Simulation summary

compound & space group & system & functional & remark & result \\
\hline
barium zirconium niobium oxide Ba₂ZrNbO₆ & Fm-3m, cubic & substitutional Fe impurity at the Nb site (Fe_Nb), site fraction 1/4 & PBE & doubtful & average DOS within approximately ±0.4 eV of the Fermi level 0.157 states/eV per atom \\
intermetallic Co₄NiCu & Cm, monoclinic & - & PBE & - & average DOS within approximately ±0.4 eV of the Fermi level 1.014 states/eV per atom; near-EF spin polarization -65.72 %; maximum local spin moment 1.657 Bohr magnetons; formation energy referenced to the Cm phases of Co₅Cu and Ni₅Cu -10.51 meV per atom \\
Mg₄Pb₂I₁₁Br & Pm, monoclinic & - & PBEsol+D3(BJ) & - & directionally averaged hole effective mass (harmonic mean) 0.928 m0; formation energy referenced to the R3m phases of PbMg₂I₆ and PbMg₂Br₆ 1.655 meV per atom \\
intermetallic Ag₃Cu₃In₂ & Pmm2, orthorhombic & - & PBE & doubtful: it includes the strain energy of another functional's geometry & enthalpy of formation 0.2 eV atom⁻¹ \\
Li₆GeMoO₈ & P2, monoclinic & neutral native O interstitial (Oᵢ), supercell of 32 atoms & HSE06@PBE & - & calculated widest DOS gap near the Fermi level EF 3.200 eV; calculated energy gap between occupied and unoccupied states 3.200 eV \\
intermetallic SrAuBi & P6₃/mmc, hexagonal & (11-20) surface plane, 9.8-Å-thick slab & PW91 & - & calculated lowest direct bandgap 0.353 eV \\
Pb₃Se₂Te & Immm, orthorhombic & neutral Te vacancy defect (Vac_Te), supercell of 30 atoms & PBE0@PBE & doubtful & calculated widest DOS gap near the Fermi level EF 1.117 eV \\
Ga₄As₃P & P-43m, cubic & - & PBE+D3 & - & average volume per atom 23 Å^3/atom \\